Computed values

gas-phase reaction [Ta(NMe2)5]2 → 2 Ta(NMe2)5 by PBE0-D3(BJ) (remark: not checked against measurements; the dimer is a loose pair) -> Δ_dissH(298 K) 27.2 kJ mol⁻¹, entropy of reaction, ΔS_rxn (T = 298 K, P = 1 bar) 187 J/(mol K)
the gas-phase reaction [Sb(OH)3]2 → 2 Sb(OH)3 by PBE0-D3(BJ) (remark: not checked against measurements) -> Δ_dissH(298 K) 66.5 kJ mol⁻¹, entropy of reaction, ΔS_rxn (T = 298 K, P = 1 bar) 213 J/(mol K)
the gas-phase reaction [Sc(OEt)3]2 → 2 Sc(OEt)3 by ωB97M(2)//PBE0-D3(BJ) (remark: not checked against measurements) -> Δ_dissH(298 K) 277.6 kJ mol⁻¹
gas-phase reaction Zr2F8 → 2 ZrF4 by ωB97M-V//PBE0-D3(BJ) (remark: not checked against measurements) -> enthalpy change of dissociation at 298 K 97.2 kJ mol⁻¹
the gas-phase reaction [ZnMe2]2 → 2 ZnMe2 by CCSD(T)//PBE0-D3(BJ) (remark: not checked against measurements; the dimer is a loose pair) -> Δ_dissH(298 K) 10.9 kJ mol⁻¹
the gas-phase reaction [AlH2(vinyl)]2 → 2 AlH2(vinyl) by PBE0-D3(BJ) (remark: not checked against measurements) -> Δ_dissH(298 K) 143.2 kJ mol⁻¹, entropy of reaction, ΔS_rxn (T = 298 K, P = 1 bar) 176 J/(mol K)
the gas-phase reaction [Sb(OSiMe3)3]2 → 2 Sb(OSiMe3)3 by ωB97M-V//PBE0-D3(BJ) (remark: not checked against measurements; the dimer is a loose pair) -> Δ_dissH(298 K) 70.9 kJ mol⁻¹, ΔrG (298 K, 1 bar) -1 kJ mol⁻¹, ΔrG (500 K, 1 bar) -53 kJ mol⁻¹, ΔrG (700 K, 1 bar) -103 kJ mol⁻¹
gas-phase reaction [MoF5]2 → 2 MoF5 by CCSD(T)//PBE0-D3(BJ) (remark: not checked against measurements; a ground state's spin is unsure) -> Δ_dissH(298 K) 134.3 kJ mol⁻¹
gas-phase reaction [Bi(OEt)3]2 → 2 Bi(OEt)3 by r2SCAN-D4//PBE0-D3(BJ) (remark: not checked against measurements) -> Δ_dissH(298 K) 85.5 kJ mol⁻¹
gas-phase reaction [LuBr3]2 → 2 LuBr3 by r2SCAN-D4//PBE0-D3(BJ) (remark: not checked against measurements) -> Δ_dissH(298 K) 213.3 kJ mol⁻¹
gas-phase reaction [TiMe4]2 → 2 TiMe4 by r2SCAN-D4//PBE0-D3(BJ) (remark: not checked against measurements) -> Δ_dissH(298 K) 0.0 kJ mol⁻¹
the gas-phase reaction [MoI4]2 → 2 MoI4 by ωB97M-V//PBE0-D3(BJ) (remark: not checked against measurements; a ground state's spin is unsure) -> Δ_dissH(298 K) 50.6 kJ mol⁻¹, ΔrG (298 K, 1 bar) -1 kJ mol⁻¹, ΔrG (500 K, 1 bar) -39 kJ mol⁻¹, ΔrG (700 K, 1 bar) -77 kJ mol⁻¹